{"formula": "amorphous phase of InGaZnO4 (3 K/ps quench)", "case": "24 Ga atoms, melt-quench model no. 8, without defects", "xc": "r2SCAN", "remark": "not checked against measurements; a learned potential made the glass", "average initial-state chemical shift in Ga 1s binding energy for the 16 sites that are 4-fold coordinated by oxygen, referenced to the mean over all gallium sites [eV]": -0.02, "average initial-state chemical shift in Ga 1s binding energy for the 7 sites that are 5-fold coordinated by oxygen, referenced to the mean over all gallium sites [eV]": 0.02}
{"formula": "In-Ga-Zn oxide (amorphous, 10:1:1 metal atomic ratio)", "case": "6 Ga atoms, melt-quench model no. 2, without defects", "xc": "r2SCAN", "remark": "not checked against measurements; a learned potential made the glass", "average initial-state chemical shift in Ga 1s binding energy for the 3 sites that are 4-fold coordinated by oxygen, referenced to the mean over all gallium sites [eV]": 0.07, "average initial-state chemical shift in Ga 1s binding energy for the 3 sites that are 5-fold coordinated by oxygen, referenced to the mean over all gallium sites [eV]": -0.07}